When CuCrOS (space group Pm, No. 6) (+1.2% shear strain between [010] and [100]) is calculated with PBE, the net magnetic moment is 0.00 μB/atom.
We ran PBE on Cu2FeSnSe4 (space group Fmm2, No. 42) (-1.6% biaxial strain in the (100) plane) and found that its net magnetic moment is 0.00 μB/atom.
We ran PBE on ScCrH2 (space group Pmmm) and found that its net magnetic moment is 0.54 μB/atom.
When Cs6MnFeO5 (space group Cm, No. 8) is calculated with r2SCAN, the net magnetic moment is 0.08 μB/atom.
We ran PBE+U on trirutile Li2CrF6 (space group P42/mnm, No. 136) and found that its net magnetic moment is 0.22 μB/atom.
We ran PBEsol on a sheet of CrGeTe3 (-1.2% biaxial strain in its plane) and found that its net magnetic moment is 0.60 μB/atom.
We ran r²SCAN+rVV10 on MnNiAl (space group P63/mmc, No. 194) and found that its net magnetic moment is 1.28 μB/atom.
We ran PBEsol on CeCuBi (space group F-43m) and found that its net magnetic moment is 0.06 μB/atom.
We ran LDA+U on Mg3MnO4 (space group C2/m) (+1.5% uniaxial strain along [001]) and found that its net magnetic moment is 0.00 μB/atom.
We ran HSE06 on ReWS3Se (space group P3m1, No. 156) and found that its net magnetic moment is 0.13 μB/atom.
We ran LDA on lacunar spinel Mo4AlS8 (space group F-43m, No. 216) (-0.75% biaxial strain in the (001) plane) and found that its net magnetic moment is 0.00 μB/atom.
We ran PBE on BaFeSi (space group P21/c) and found that its net magnetic moment is 0.57 μB/atom.
We ran PBEsol on CuZrWO6 (space group P42nm, No. 102) (-1% biaxial strain in the (110) plane) (remark: doubtful) and found that its net magnetic moment is 0.11 μB/atom.
When TaReS2Se2 (space group P3m1, No. 156) is calculated with PBE+D3(BJ), the net magnetic moment is 0.04 μB/atom.
When Fe2PtPd (space group P4/mmm, No. 123) (-3% biaxial strain in the (100) plane) is calculated with PBEsol, the net magnetic moment is 1.63 μB/atom.
When La2TiScO6 (space group R-3, No. 148) is calculated with PBEsol, the net magnetic moment is 0.10 μB/atom.